Simulation summary

MS0 predicts that MnIrCoSn (No. 216) has a heat of formation of -0.38 eV per atom.

r2SCAN meta-GGA predicts that Nb₂Co₄Al₃ (No. 164) has a DOS near EF (about ±0.2 eV) of 0.433 states/eV per atom, a degree of spin polarisation around EF of 26.82 % and a maximum site-projected spin moment of 1.475 Bohr magnetons.

BLYP predicts that Zr₃W₂ (No. 139) (-1.6% [001] uniaxial strain) has a DOS near EF (about ±0.2 eV) of 1.445 states/eV per atom.

optB86b-vdW+SOC gives MgLa₃Ce₃Sn (No. 115) (+3% equibiaxial strain in (110)) a magnetic moment per atom of 0.35 μB per atom.